At the DFT-PBE level, iron sesquioxide (space group R-3c, #167) shows a near-Fermi-level density of states (DOS, window half-width ≈ 0.2 eV) of 0.753 states/eV per atom, a spin polarization around the Fermi energy of -99.75 % and a maximum local spin moment of 0.908 μ_B. When Fe2O3 (α, R-3c) is measured, the ordered moment is 4.9 μB (for Fe, 4.2 K).
According to DFT-PBEsol, VWN2 (space group Imm2, #44) (-2% uniaxial strain along [100]) has a near-Fermi-level density of states (DOS, window half-width ≈ 0.2 eV) of 0.480 states/eV per atom, a mean Fermi speed of 4.298 10⁵ m/s, an elastic strain energy of 7.745 meV/atom and an applied uniaxial stress (σ > 0 for tension) of -13.66 GPa.
At the DFT-PBE level, awaruite (Ni3Fe) shows a near-Fermi-level density of states (DOS, window half-width ≈ 0.2 eV) of 0.733 states/eV per atom, a mean Fermi speed of 3.008 10⁵ m/s, a spin polarization around the Fermi energy of -57.79 % and a maximum local spin moment of 2.851 μ_B. Measurements on it find an ordered moment of 2.99 μB (Cu3Au type, for Fe, ordered state).
According to DFT-PBE, Fe2Pt3Ni3 (space group P4mm, #99) has a near-Fermi-level density of states (DOS, window half-width ≈ 0.2 eV) of 0.851 states/eV per atom, a spin polarization around the Fermi energy of -55.34 % and a maximum local spin moment of 3.064 μ_B.
According to DFT-PBEsol, TiCoSi (space group P-62m, #189) (+1.5% uniaxial strain along [0001]) has a near-Fermi-level density of states (DOS, window half-width ≈ 0.2 eV) of 0.679 states/eV per atom, an elastic strain energy of 1.615 meV/atom and an applied uniaxial stress (σ > 0 for tension) of 3.319 GPa.
At the DFT-PBE level, Pt3PdGe2Si2 (space group Pm, #6) (on the lattice of Pt3NiGe2Si2) shows a near-Fermi-level density of states (DOS, window half-width ≈ 0.2 eV) of 0.238 states/eV per atom.
According to DFT (LDA), ReMoS4 (space group P-6m2) has a near-Fermi-level density of states (DOS, window half-width ≈ 0.2 eV) of 0.552 states/eV per atom.
At the WC level, Fe2Co (space group I4/mmm) (remark: not the ground state) shows a near-Fermi-level density of states (DOS, window half-width ≈ 0.2 eV) of 1.719 states/eV per atom, a mean Fermi speed of 2.491 10⁵ m/s, a spin polarization around the Fermi energy of 39.54 % and a maximum local spin moment of 1.887 μ_B.
According to DFT (LDA), InGaNAs (space group Pmm2, #25) (-1% biaxial strain in the (100) plane) has a near-Fermi-level density of states (DOS, window half-width ≈ 0.2 eV) of 0.215 states/eV per atom and a mean Fermi speed of 4.485 10⁵ m/s.
According to DFT-r2SCAN, Mn2CoNiGe2 (space group P-6m2, #187) has a near-Fermi-level density of states (DOS, window half-width ≈ 0.2 eV) of 0.525 states/eV per atom, a spin polarization around the Fermi energy of -30.33 % and a maximum local spin moment of 3.433 μ_B.
At the DFT (LDA) level, Pd2Co3 (space group R-3m) (+1.6% biaxial strain in the (001) plane, other dimensions held) shows a near-Fermi-level density of states (DOS, window half-width ≈ 0.2 eV) of 1.066 states/eV per atom, a spin polarization around the Fermi energy of -70.63 % and a maximum local spin moment of 1.849 μ_B.
According to PW91, Hf3Sn (space group Fm-3m) has a near-Fermi-level density of states (DOS, window half-width ≈ 0.2 eV) of 1.622 states/eV per atom and a mean Fermi speed of 2.079 10⁵ m/s.